## cubic barium stannate, Pm-3m starting model
rigid-ion Morse (force field) results
longitudinal wave speed cL in a polycrystal: 6.207 km/s
shear sound speed (polycrystalline): 3.581 km/s
Debye temperature from elastic wave velocities: 490.7 K
experiment: longitudinal speed of sound 6373 m/s (ceramic, 95% dense, ultrasonic pulse-echo), transverse speed of sound 3333 m/s (cubic, single crystal, 298 K), Debye temperature 522 K (cubic, ceramic, from elastic constants, about 95% dense, ultrasonic pulse-echo)

## AlAs3Ga2 (I-4m2)
r²SCAN results
longitudinal wave speed cL in a polycrystal: 5.348 km/s
shear sound speed (polycrystalline): 3.135 km/s
Debye temperature from elastic wave velocities: 365.0 K